TiCl4 on an unsupported h-BN monolayer, undissociated, 0.74 molecules/nm²; ωB97M-V//r2SCAN+rVV10 (remark: not checked against measurements); adsorption energy, negative when adsorption is favourable: -0.45 eV
2×1-reconstructed Si(100) slab with both atoms of every dimer singly H-terminated, C atom (in C6H15O3Si; bonded to 3 H and C; one of 3 alike) of the adsorbed product of the step Si-H* + Si(OEt)4 → Si-Si(OEt)3* + EtOH, surface concentration Γ = 0.85 nm⁻²; r2SCAN+rVV10 (remark: the product may have lower forms); bond distance R(C–H): 1.09 Å; C-C bond distance: 1.51 Å; height h above the top non-H atom of the adsorbate-free slab: 4.3 Å